Calculated properties

Within LDA (VWN), Mg2Mo4NiRh5 (I4/mmm) ((001) biaxial strain, ε = +2%) is found to have an electronic density of states near the Fermi level (within about 0.4 eV) of 0.741 states/eV per atom.
Ta3ReS6Se2 (Imm2) ((010) biaxial strain, ε = -1.5%) was studied in rVV10, where its electronic density of states near the Fermi level (within about 0.4 eV) equals 0.363 states/eV per atom, its elastic strain energy equals 6.632 meV/atom and its mean in-plane stress σ∥ (positive = tensile) equals -3.558 GPa.
V10Ru (C2/m) ((001) biaxial strain, ε = -1%) was studied in r2SCAN meta-GGA, where its electronic density of states near the Fermi level (within about 0.4 eV) equals 1.249 states/eV per atom, its elastic strain energy equals 1.295 meV/atom and its mean in-plane stress σ∥ (positive = tensile) equals -1.842 GPa.
Within DFT-LDA, Pd2AuTl (P42/mmc) (at p = 2 GPa) is found to have an electronic density of states near the Fermi level (within about 0.4 eV) of 0.373 states/eV per atom.
Within PBEsol+SOC, Gd4Fe3CoSi4 (I-42m) is found to have an electronic density of states near the Fermi level (within about 0.4 eV) of 0.850 states/eV per atom, a largest on-site spin moment of 6.806 Bohr magnetons and a maximum absolute m_orb over all atomic sites of 0.029 Bohr magnetons.
Ge5Si10C (P3m1) ((0001) biaxial strain, ε = +2%) was studied in DFT (PBEsol), where its electronic density of states near the Fermi level (within about 0.4 eV) equals 0.089 states/eV per atom, its elastic strain energy equals 9.720 meV/atom and its mean in-plane stress σ∥ (positive = tensile) equals 3.910 GPa.
Within optB88-vdW, Fe2Ni9Pb (P4/mmm) is found to have an electronic density of states near the Fermi level (within about 0.4 eV) of 0.876 states/eV per atom, a DOS spin polarization near EF of -44.55 % and a largest on-site spin moment of 2.841 Bohr magnetons.
Within r²SCAN+rVV10, PtCo2Ni9 (P4/mmm) (at p = 4 GPa) is found to have an electronic density of states near the Fermi level (within about 0.4 eV) of 1.084 states/eV per atom, a DOS spin polarization near EF of -71.96 % and a largest on-site spin moment of 2.022 Bohr magnetons.
BaAuAl (Pnma) was studied in DFT (PBEsol), where its electronic density of states near the Fermi level (within about 0.4 eV) equals 0.629 states/eV per atom.
Within HSE06 hybrid DFT, MnPdSb4 (P2/m) (FM configuration) is found to have an electronic density of states near the Fermi level (within about 0.4 eV) of 0.354 states/eV per atom, a DOS spin polarization near EF of 1.49 % and a largest on-site spin moment of 3.135 Bohr magnetons.
Within DFT (PBEsol), VWCr4 (Pmma) is found to have an electronic density of states near the Fermi level (within about 0.4 eV) of 1.296 states/eV per atom.
C8H7Cl4N2O2 (P21/m) (at p = 3 GPa) was studied in HSE06+D3(BJ), where its electronic density of states near the Fermi level (within about 0.4 eV) equals 0.029 states/eV per atom.
Within r2SCAN meta-GGA, Ti2WSi3C6 (P3m1) is found to have an electronic density of states near the Fermi level (within about 0.4 eV) of 0.208 states/eV per atom.
Within HSE06 hybrid DFT, Cr5B3 (I4/mcm) (+3.38% shear strain between [001] and [100]) is found to have an electronic density of states near the Fermi level (within about 0.4 eV) of 0.518 states/eV per atom, an elastic strain energy of 7.498 meV/atom and a shear component of the stress tensor of 8.009 GPa.
Ta3SnO8 (P2) was studied in revTPSS, where its electronic density of states near the Fermi level (within about 0.4 eV) equals 0.371 states/eV per atom.
Within HSE06 hybrid DFT, TiNb11 (Cmmm) (-3% [100] uniaxial strain, lateral dimensions fixed) is found to have an electronic density of states near the Fermi level (within about 0.4 eV) of 1.141 states/eV per atom.
Within DFT-LDA, Sr3TiFe2O9 (P4/mmm) (+1.6% uniaxial strain along [110]) is found to have an electronic density of states near the Fermi level (within about 0.4 eV) of 0.219 states/eV per atom, a DOS spin polarization near EF of -31.65 % and a largest on-site spin moment of 2.611 Bohr magnetons.
Within DFT (PBEsol), Mg2VPN4 (Fmm2) is found to have an electronic density of states near the Fermi level (within about 0.4 eV) of 0.350 states/eV per atom and a largest on-site spin moment of 1.044 Bohr magnetons.
MnFe2Si (P42/mmc) was studied in optPBE-vdW, where its electronic density of states near the Fermi level (within about 0.4 eV) equals 0.896 states/eV per atom, its DOS spin polarization near EF equals 71.68 % and its largest on-site spin moment equals 2.621 Bohr magnetons.
Within HSE06 hybrid DFT, Ti2Nb2WRu3 (P4/mmm) is found to have an electronic density of states near the Fermi level (within about 0.4 eV) of 0.514 states/eV per atom.
Within rVV10, Pt4Se7Te (P3m1) is found to have an electronic density of states near the Fermi level (within about 0.4 eV) of 0.331 states/eV per atom.
InAgO (Cmme) (at p = 2.5 GPa) was studied in DFT-LDA, where its electronic density of states near the Fermi level (within about 0.4 eV) equals 0.135 states/eV per atom.
Within r²SCAN+rVV10, Zr6C2O (P42/mnm) (on the lattice of Ti6C2O) is found to have an electronic density of states near the Fermi level (within about 0.4 eV) of 0.467 states/eV per atom.
Within DFT (PBEsol), Zr2FePd (P4/mmm) (spins 120° spiral) is found to have an electronic density of states near the Fermi level (within about 0.4 eV) of 1.048 states/eV per atom.
NbMoW2Ru4Co8 (I4mm) (at p = 7.5 GPa) was studied in v2-sregTM, where its electronic density of states near the Fermi level (within about 0.4 eV) equals 0.791 states/eV per atom.
neptunium disilicide (C2/c) (+2.4% uniaxial strain parallel to [010]) was studied in DFT-LDA, where its electronic density of states near the Fermi level (within about 0.4 eV) equals 1.960 states/eV per atom and its largest on-site spin moment equals 3.292 Bohr magnetons.
Within vdW-DF3-opt1, Ta2WZrSe8 (P-6m2) is found to have an electronic density of states near the Fermi level (within about 0.4 eV) of 0.463 states/eV per atom.
Within DFT (PBEsol), AlIn2Sb3 (Imm2) (+1% uniaxial strain parallel to [100]) is found to have an electronic density of states near the Fermi level (within about 0.4 eV) of 0.348 states/eV per atom, an elastic strain energy of 1.102 meV/atom and a σ_uniaxial (tensile > 0) of 1.419 GPa.
Within r2SCAN meta-GGA, Y2Co6Al3B (P-6m2) (-1% uniaxial strain parallel to [0001]) is found to have an electronic density of states near the Fermi level (within about 0.4 eV) of 0.678 states/eV per atom and a largest on-site spin moment of 0.829 Bohr magnetons.
TaFe3 (Fm-3m) was studied in OFR2, where its electronic density of states near the Fermi level (within about 0.4 eV) equals 0.553 states/eV per atom, its DOS spin polarization near EF equals 11.05 % and its largest on-site spin moment equals 2.643 Bohr magnetons.
Within BEEF-vdW, Co3Ni5Ge4 (P3m1) (remark: doubtful: a missing or small moment may come from starting with too little spin, or none) is found to have an electronic density of states near the Fermi level (within about 0.4 eV) of 0.767 states/eV per atom.
ZrRuSi (Pnma) was studied in DFT-LDA, where its electronic density of states near the Fermi level (within about 0.4 eV) equals 0.539 states/eV per atom.